formula & space group & method & ρ [g/cm³] & decomposition energy ΔEd (compound minus competing phases) [meV/atom] & cohesive energy [eV/atom] & density of states at the Fermi energy [per eV per atom] \\
\hline
CeHSe & P63/mmc & DFT-PBE & 6.58 & -112 & 4.45 & 2.61 \\